First-principles data

compound & space group & system & theory & specific surface energy [J/m²] \\
\hline
Cu3Sb4S8 & Pm & (100) surface & DFT-PBE & 0.10 \\